| Compound | Symmetry | System | Method | Result | expt. |
|---|---|---|---|---|---|
| ZrNbO$_{4}$F | P222$_{1}$, no. 17 | - | r²SCAN | shear modulus 68 GPa; Young's modulus 178 GPa | - |
| Tm$_{4}$NiHg | F$\bar{4}$3m, no. 216 | gap: HSE06, wavelength: 365, period: 40, width: 12, height: 150 | r2SCAN, with independent particles | film's refractive index n at 365 nm 1.60; film's extinction coefficient k at 365 nm 2.60 | - |
| chalcopyrite BeSnP$_{2}$ | - | - | r2SCAN+rVV10 | lattice thermal conductivity in its best direction at 300 K by the Boltzmann equation in r2SCAN 36.43 W/(m K); rise in the lattice thermal conductivity in r2SCAN with dispersion forces at 300 K with one isotope of each element 17.97 % | - |
| Cu2CdIn2Se5 | C2221 | (510) surface | r²SCAN | surface energy 0.46 J/m² | - |
| SrAcCrO$_{4}$ | I4mm, no. 107 | - | r²SCAN | formation energy -3.14 eV per atom | - |
| Nb2Pd3Se8 | Pbam | (110) surface | r²SCAN | surface energy 0.16 J/m² | - |
| Mn$_{7}$SnN$_{2}$ | P4/mmm, no. 123 | - | r²SCAN | largest atomic moment 4.06 μB; magnetisation 0.23 T; size of the spin polarisation at Fermi level 20 %; lead of parallel spins over the best other order -128 meV per magnetic atom | - |
| SrZnBi2 | I4/mmm, no. 139 | - | r²SCAN | density 7.90 g/cm³; energy above competing phases 13 meV/atom; cohesive energy 2.49 eV/atom; states at Fermi level 0.16 per eV per atom | - |
| pentlandite Co$_{9}$S$_{8}$ | - | - | r²SCAN | density 5.69 g/cm³; energy above competing phases 50 meV/atom; cohesive energy 4.32 eV/atom; states at Fermi level 0.30 per eV per atom | density 5.34 g/cm³ (pentlandite, X-ray cell), cohesive energy 4.23 eV per atom |
| Ta$_{6}$Mo$_{5}$Pt | Immm, no. 71 | - | r²SCAN | magnetic moment 0.00 μB per atom | - |
| Nd2Ni2In | P4/mbm | - | r2SCAN+rVV10 | ratio of the second-greatest to the greatest of the three principal plasma energies 0.78; share of sunlight that a flat surface absorbs 38 %; transmittance of daylight through a film 200 nm thick 0.00 %; plasmonic quality −ε1/ε2 at 555 nm 0.17; reflectance at 555 nm 58 %; contrast of the reflectance between polarisations at 555 nm 2 points | - |
| VWNi$_{6}$(111) surface | P4/mmm, no. 123 | - | r²SCAN | work function 4.69 eV | - |